When the reaction Mg(C5H5)2(g) + H* → MgC5H5* + C5H6(g) (exchange with a surface group; the molecule's C atom bonds to the surface group's H atom, and the rest of the molecule stays on the surface) at a surface P atom on H-covered In0.5Ga0.5P(001)-2×2 (one H on each dimer, 1.28 nm² cell) is calculated with HSE06-D3(BJ)//r²SCAN+rVV10 (remark: not checked against measurements; one random arrangement of the alloy), the activation energy with respect to the adsorbed reactant is 0.73 eV, the transition-state energy relative to the separated reactants is -0.38 eV, the activation energy of the reverse reaction starting from the adsorbed products is 0.14 eV and the overall reaction barrier, maximum energy rise from any state to a subsequent state, including product desorption is 1.03 eV.
We ran r²SCAN+rVV10 + SOC on Bi_B defect in a freestanding h-BN monolayer (remark: such values missed their lab check) and found that its (0/−1) CTL above the VBM is 4.56 eV and its vacuum-aligned ε(0/-1) is -1.48 eV.
We ran r²SCAN ΔSCF on HSE06+D3(BJ) geometries on an O atom (bonded to 3 Hf at 2.00 to 2.11 Å; 3.8 Å from the defect's centre; 4.4 Å into the amorphous HfO2 from the interface) at an O dangling bond (backed by three Hf) (charge -1; 2.0 Å into the amorphous HfO2 from the interface) in a stack of amorphous HfO2 on monolayer WS2 (remark: atoms' shifts narrowly missed their lab check; one small model of the interface) and found that its ΔBE(O 1s) vs. the interior mean of defect-free amorphous HfO<sub>2</sub> is -0.14 eV.
We ran harmonic transition-state theory on RPBE//rev-vdW-DF2 on Br atom transfer from adsorbed SiBrI<sub>2</sub> to the Si-terminated C54-TiSi<sub>2</sub>(111) surface, leaving SiI<sub>2</sub>* and found that its 200 °C forward rate constant, log10(k/s⁻¹) is 11.4, its 300 °C forward rate constant, log10(k/s⁻¹) is 11.6, its 400 °C forward rate constant, log10(k/s⁻¹) is 11.7 and its base-10 logarithm of the per-site reverse rate constant in s⁻¹ at 300 °C and unit coverages is 10.5.
When an O atom (bonded to 1 Ga and 3 Zn; 3.35 Å from the defect) at an O vacancy (charge +2; the missing O was bonded to 2 In and 1 Zn; nearest metals In at 2.2 Å, Zn at 2.5 Å, Ga at 2.9 Å, In at 3.4 Å and Zn at 3.5 Å) in amorphous InGaZnO4 (cooled at 3 K/ps) is calculated with LAK on r²SCAN geometries (remark: such values missed their lab check; a learned potential made the glass), the NQCC C_Q for ¹⁷O is 2.82 MHz.
When the gas-phase dissociative ionization e⁻ + Sn(OH) → Sn + OH⁺ + 2 e⁻ is calculated with CCSD(T)//ωB97X-D3(BJ) (remark: not checked against measurements; an atom's spin-orbit lowering may be too small), the minimum energy thermochemically required for the reaction at 0 K is 16.64 eV.
We ran hybrid DFT (HSE06) on wz-AlN with a cation-site Cr concentration of 8.33% (cell and ions relaxed to zero stress, single Al<sub>44</sub>Cr<sub>4</sub>N<sub>48</sub> SQS cell) (remark: this method missed its lab check) and found that its computed E<sub>gap</sub> (counting any defect levels) is 2.23 eV.
When the Ta<sub>i</sub> defect in gallium(III) antimonide is calculated with DD-RSH-CAM (remark: an unsure finite-size correction; a lower state may be missing; spin-orbit coupling matters here, and is left out; less sure for a partly filled d or f shell; a charge may not be stable; this method missed its lab check), the (+1/0) CTL above the VBM is 0.76 eV, the (+1/0) CTL below the CBM is 0.26 eV, the (0/−1) CTL above the VBM is 0.96 eV and the (0/−1) CTL below the CBM is 0.05 eV.
We ran RPBE + transition-state theory with r²SCAN vibrations on a missing Ir atom in the fcc Ir(100) surface (bulk-truncated surface) (remark: the same calculation in r2SCAN missed its lab check on pure metals' adatoms) and found that its base-10 logarithm of the defect diffusion coefficient (cm²/s) at 300 °C is -14.3, its log10 of the surface diffusivity δD_s in cm³/s at 100 °C is -36.6, its log10 of the surface diffusivity δD_s in cm³/s at 300 °C is -26.8 and its log10 of the surface diffusivity δD_s in cm³/s at 400 °C is -24.1.
When a Zn atom (with a share of the trapped electrons; neighbours O at 1.95, 1.97 and 2.10 Å; nearest metal Zn at 2.37 Å; 2.16 Å from the defect) at interstitial H (charge -1; as a hydroxyl; nearest metals Zn at 2.0 Å, Zn at 2.2 Å, Zn at 2.6 Å, In at 2.6 Å and Zn at 2.7 Å) in indium zinc oxide (amorphous, 1 In per 3 Zn) is calculated with HSE06 on r²SCAN geometries (remark: such values missed their lab check; a learned potential made the glass; it may ionize in a larger cell; metals trap two of the electrons, and in HSE06 such forms are almost never as stable as charge +1; the sign means little, as η is near 1), the C_Q(⁶⁷Zn) is -15.7 MHz and the asymmetry parameter η of the electric field gradient tensor is 0.94.
When In in place of one Ru atom in the top plane of the stepped Ru(10-15) surface is calculated with r²SCAN+rVV10 on rescaled rev-vdW-DF2 geometries (remark: the same calculation in rev-vdW-DF2 missed its lab check on pure metals), the E<sub>subst</sub> for In replacing Ru, with μ(In) = E(InH<sub>3</sub>, gas) − (3/2)E(H<sub>2</sub>, gas) and μ(Ru) = E(solid Ru) per atom is -4.05 eV and the energy of segregation from the corresponding site 3.9 Å deep to this site (negative if favorable) is -2.79 eV.
When vanadium on the Si site in β-trisilicon tetranitride is calculated with hybrid DFT (HSE06) (remark: less sure for a partly filled d or f shell; the host's gap may be too narrow; this method missed its lab check), the (+1/0) CTL above the VBM is 1.14 eV, the (+1/0) CTL below the CBM is 4.63 eV, the (0/−1) CTL above the VBM is 2.70 eV, the (0/−1) CTL below the CBM is 3.07 eV, the (−1/−2) CTL above the VBM is 5.09 eV and the (−1/−2) CTL below the CBM is 0.68 eV.
When the Mg<sub>Al</sub> defect in zinc blende aluminium phosphide (N<sub>defect</sub> = 1e20 cm^-3, charge state -1, free-carrier scattering omitted) is calculated with r²SCAN + T-matrix and Boltzmann transport (remark: this method missed its lab check on dopants that give free carriers; the defect's scattering is probably a little low), the lattice contribution to thermal conductivity at room temperature including boundary scattering with L<sub>b</sub> = 20 nm is 12.2 W/m·K, the lattice contribution to thermal conductivity at room temperature including boundary scattering with L<sub>b</sub> = 100 nm is 27.4 W/m·K and the lattice contribution to thermal conductivity at room temperature including boundary scattering with L<sub>b</sub> = 1000 nm is 51.9 W/m·K.
We ran r²SCAN+rVV10 on the reaction [C5H13O2Si]* + Ru(tmm)(CO)3 → [C5H13O2Si]Ru(tmm)(CO)2* + CO (Ru(tmm)(CO)3 = tricarbonyl(trimethylenemethane)ruthenium) at a full inhibitor layer of trimethoxy(propyl)silane (bound by Si(nPr)(OMe)3 + H* → SiC5H13O2* + CH4O; 2.0 per nm²) on amorphous WO3 with 4.1 OH per nm² (a model of tungsten's native oxide) (1.46 nm² cell) (remark: an unconfirmed saddle; one patch of a glass that a learned potential made) and found that its Ru–O distance of the forming or breaking bond in the activated complex is 2.67 Å and its Ru–C distance of the forming or breaking bond in the activated complex is 2.70 Å.
When the gas-phase reaction Mo(N(CH3)2)4 → Mo(CH3NCH2)(N(CH3)2)2 + HN(CH3)2 is calculated with transition-state theory on PBE0-D3(BJ) with Lindemann falloff (remark: the same calculation in ωB97M-V missed its lab check on main-group rates; the products need a change of spin), the log10 of the first-order rate constant in s⁻¹ at 300 °C under 100 Pa of N<sub>2</sub> is -2.1.
When the Cl<sub>N</sub> defect in gallium(III) nitride (charge +2, C3v symmetry, atom: the defect's Cl, with 4 Ga as neighbours) is calculated with HSE06 at r²SCAN's lattice, the highest single-atom vibrational wavenumber in a 72-site cell with one k-point and all other atoms frozen is 275 cm-1.